Calculated properties

compound, symmetry, case, measured, theory, remark, result
wurtzite CuCl, -, -, "CuCl (F-43m): shear modulus 8.9 GPa, Young's modulus 24.8 GPa", DFT (r2SCAN), -, elastic shear modulus 10 GPa; E-modulus 28 GPa
SnGa2MgN4, I-42m, -, -, DFT (r2SCAN), -, V/N 12.6 Å³ per atom
BeMg4Si10O25, Ccc2, -, -, DFT (r2SCAN), without LO-TO splitting, highest Γ-point phonon frequency 1253 cm^-1
(401)-oriented Ga2Pd2O7 surface, C2/m, -, -, DFT (r2SCAN), -, surface energy γ 0.55 J m⁻²
Ba2Te7O16, P1, -, -, hybrid DFT (HSE06), -, computed direct band gap 3.38 eV; ρ 4.85 g/cm3
PtRb6Ge2O2S6, P-1, -, -, DFT (r2SCAN), -, V/N 28.1 Å³ per atom
FeWGe, F-43m, "temperature: 900, bands: hse06, carriers: holes, doping: 19", -, r2SCAN's bands fitted to HSE06's (with spin-orbit coupling), -, band gap used in the calculation (HSE06 with spin-orbit coupling) 0.82 eV
SnZrO4, Cmmm, temperature: 300, -, DFT (r2SCAN), -, "largest principal value of the r2SCAN BTE lattice thermal conductivity tensor at room temperature 39.44 W/(m·K); mean κ_lat at room temperature with no phonon–isotope scattering (r2SCAN phonon BTE) 30.35 W/(m·K); four-phonon contribution to the total scattering rate of heat-carrying phonons at room temperature (BTE, r2SCAN) 4.0 %; phonon mean free path at 50% cumulative lattice thermal conductivity at room temperature (BTE, r2SCAN) 63.9 nm; lattice thermal conductivity κa at room temperature from r2SCAN BTE calculations 25.34 W/(m·K); b-axis lattice thermal conductivity at room temperature from the Boltzmann transport equation with r2SCAN 23.70 W/(m·K)"
V4Th3O16, P2_1, -, -, DFT (r2SCAN), -, bulk modulus B 106 GPa
Al2Ni2CuCs5O10, P1, -, -, r2SCAN+U, -, elastic shear modulus 13 GPa; E-modulus 34 GPa
CuAl2Si2As5, P1, -, -, DD-RSH-CAM with spin-orbit coupling, -, computed VBM–CBM gap 1.40 eV
Ta2Ti2SrBa2KO12, P6_3/mmc, -, -, DFT (r2SCAN), -, elastic shear modulus 92 GPa; E-modulus 232 GPa
Nd4TlRb3Te8, R-3m, temperature: 300, -, r2SCAN+rVV10, -, "largest principal value of the r2SCAN BTE lattice thermal conductivity tensor at room temperature 1.09 W/(m·K); mean κ_lat at room temperature with no phonon–isotope scattering (r2SCAN phonon BTE) 1.04 W/(m·K); four-phonon contribution to the total scattering rate of heat-carrying phonons at room temperature (dispersion-corrected r2SCAN) 18 %; phonon mean free path at 50% cumulative lattice thermal conductivity at room temperature (BTE, r2SCAN) 5.2 nm; lattice thermal conductivity κa at room temperature from r2SCAN BTE calculations 1.09 W/(m·K); b-axis lattice thermal conductivity at room temperature from the Boltzmann transport equation with r2SCAN 1.09 W/(m·K)"
Sn2TiAl2Ca3O12, I4_1/acd, -, -, DFT (r2SCAN), -, V/N 12.2 Å³ per atom
TiKSiO4F, Pna2_1, -, -, hybrid DFT (HSE06), -, computed direct band gap 4.84 eV
Np3La2O8Se, P-3m1, -, -, r2SCAN+U, -, formation enthalpy -3.56 eV/atom
ZrW2N4, Pmc21, -, -, hybrid DFT (HSE06), -, computed direct band gap 0.91 eV
Th2CO2, P-3m1, -, -, DFT (r2SCAN), -, formation enthalpy -2.64 eV/atom
BeSiN2, P-4m2, -, -, DFT (r2SCAN), -, elastic shear modulus 194 GPa; E-modulus 461 GPa
Bi8Sn2CuIr4Co5Zr10, P-4, "temperature: 900, bands: hse06, carriers: electrons, doping: 19", -, "AMSET without the carriers' screening of phonons (r2SCAN's bands fitted to HSE06's, with spin-orbit coupling)", -, "electron mobility at 900 K (AMSET) 10 cm² V⁻¹ s⁻¹; μe (AMSET, 900 K, second-best axis) 6 cm² V⁻¹ s⁻¹; ratio of POP to total scattering rate for electrons in the pristine crystal at T = 900 K 98 %; 1/τ_POP (electrons, pure crystal, 900 K) 107.3 per ps; μn from AMSET at 900 K and 10¹⁹ electrons/cm³ 9 cm² V⁻¹ s⁻¹; electrical conductivity σ calculated with AMSET for 10¹⁹ cm⁻³ electron doping at 900 K 15 S/cm"
(110)-oriented ZnCd3Mg4Te8 surface, P-4, -, -, r2SCAN+rVV10, -, surface energy γ 0.43 J m⁻²
Ca2AuP, Fm-3m, (111) surface, -, DFT (r2SCAN), -, surface energy γ 0.66 J m⁻²
(0001)-oriented BiSiSe3 surface, R-3, -, -, r2SCAN+rVV10, -, surface energy γ 0.13 J m⁻²
Pt2PI, P-4m2, -, -, DFT (r2SCAN), -, ρ 10.10 g/cm3; energy above the convex hull of competing phases 217 meV per atom; atomisation energy per atom 4.21 eV/atom; density of states at the Fermi level 0.07 per eV per atom